Calculated properties

Q: What does PET-MAD-S 1.6 (machine-learned potential) give for a substitutional Sn impurity at the In site (site 2 of 2) in cadmium indium selenide (CdIn2Se4) (#42) (1 in 8)?
A: The energy of substitution is 1.0 eV.

Q: What does OFR2 give for La4HfAs5 (#79)?
A: The average DOS within approximately ±0.4 eV of the Fermi level is 0.257 states/eV per atom.

Q: What does GGA-PBEsol give for a neutral vacant F site in KGeF2Cl (#11) (40-atom cell, from the pure elements)?
A: The E_form is 4.7 eV.

Task: estimate the HSE06 result for a neutral vacant Rh site in rhodium trifluoride (RhF3) (#227) (32-atom cell, F-rich) (remark: doubtful: it includes the strain energy of another functional's geometry).
Answer: E_form -0.2 eV

Q: What does HSE06 give for Cd2Hg4S3Se3 (#8)?
A: The calculated band gap is 0.6 eV.

Task: estimate the WC result for a substitutional Pb impurity at the Bi site in trirutile-type MgBi2O6 (25% Pb) (remark: doubtful).
Answer: total spin moment ms of the cell 0.000 μ_B and largest local spin magnetic moment μ_spin 0.000 μ_B

Q: What does r2SCAN+SOC give for Sc2SnN (#194)?
A: The enthalpy of formation is -1.4 eV atom⁻¹.

Q: What does HSE06 give for CsPS3 (#71)?
A: The incompressibility is 7 GPa.

Task: estimate the GGA-PBEsol result for BaCu2O3 (#10) (remark: doubtful: it relaxed to a cell whose proportions differ from the given one's by over 8%).
Answer: average DOS within approximately ±0.4 eV of the Fermi level 0.304 states/eV per atom

Q: What does GGA-PBEsol give for the (10-10) surface plane of PdAuSb2 (#164) (7.4 Å film)?
A: The work function φ is 4.7 eV.

Task: estimate the r²SCAN result for the (010) surface plane of BaInTaO5 (#15) (9.7 Å film).
Answer: γ_surf 2.0 J m⁻²

Q: What does HSE06 give for a nanosheet of CdSn7O8 (#25) (1 layer)?
A: The calculated lowest direct bandgap is 2.308 eV.